Calculated properties

[GGA-PBEsol] Al/Ru(0001) (single adatom, 3% biaxial tensile strain) (remark: the same calculation in r2SCAN+rVV10 missed its lab check on metal adatoms): ΔE_ads from the free atom (negative = exothermic) = -4.741 eV
[GGA-PBEsol] Ruddlesden-Popper Sr5Ti4O13 with 4 Ba for Sr in 2 formula units, lowest arrangement found, stress-free, space group Fmm2 (remark: not checked against measurements): min. optical phonon freq. at Γ (44 atoms/cell, no NAC) = 53 cm^-1, max. optical phonon freq. at Γ (44-atom cell, no NAC) = 798 cm^-1